Computed values

* C-type yttrium oxide, F_O center, charge 0, spin 1/2, about C1 symmetry, nucleus: Y with 5 O at 2.21 to 2.37 Å and 1 F at 2.60 Å, with the most spin: DD-PBE0 on HSE06 geometries (remark: hardly checked against measurements for such a metal; this charge is never the stable one; the orbital term is left out, and may be large; the isotropic part lacks core polarization) A_iso(⁸⁹Y) -67.9 MHz, anisotropic ⁸⁹Y hyperfine parameter b (A∥ = a + 2b) -3.04 MHz